Calculated properties

We ran transition-state theory on rev-vdW-DF2//r2SCAN+rVV10 on the reaction O-H* + SiMe3(OEt) → O-SiMe3* + EtOH (first ligand exchange) on α-cristobalite SiO2(101) with 4.9 single silanols per nm² (1.63 nm² cell) (remark: r2SCAN+rVV10 missed its lab check on barriers) and found that its log10 k (s⁻¹) for barrier crossing from the adsorbed state, 100 °C is -6.1, its log10 k (s⁻¹) for barrier crossing from the adsorbed state, 200 °C is -2.4, its log10 k (s⁻¹) for barrier crossing from the adsorbed state, 300 °C is -0.1 and its log10 k (s⁻¹) for barrier crossing from the adsorbed state, 400 °C is 1.6.

We ran rev-vdW-DF2 on cyclo[C(CHCH3)CHCHCHCH] adsorbed on Mo(110) (remark: this method missed its lab check on binding energies) and found that its ΔG_ads (harmonic approximation, 200 °C, 10 Pa) is -2.34 eV, its ΔG_ads (harmonic approximation, 300 °C, 10 Pa) is -2.04 eV and its ΔG_ads (harmonic approximation, 400 °C, 10 Pa) is -1.75 eV.

When the gas-phase dissociation Rh(thd)(CO)⁻ → Rh(CO)⁻ + thd (thd: 2,2,6,6-tetramethyl-3,5-heptanedionato) is calculated with ωB97M-V//ωB97X-D3(BJ) (remark: not checked against measurements), the dissociation energy at 0 K is 4.08 eV.

We ran ωB97M-V//ωB97X-D3(BJ) on the gas-phase dissociative ionization e⁻ + 4-MeC6H4NH2 → C7H8N (SMILES Cc1ccc([NH])cc1) + H⁺ + 2 e⁻ (parent molecule: 4-methylaniline) and found that its minimum energy thermochemically required for the reaction at 0 K is 17.28 eV.